First-principles data

crystal & space group & functional & resistivity × MFP, worst axis [×10⁻¹⁶ Ω m²] \\
\hline
Sr3ZnGe2 & Pnma, no. 62 & r2SCAN & 296 \\
Hf3MoAl8 & R3m, no. 160 & r2SCAN & 22.5 \\
Zr2Pd3Pt4 & C2/m, no. 12 & r2SCAN & 24.5 \\
Rh2SiAs & Pmc21 & r2SCAN & 47.9 \\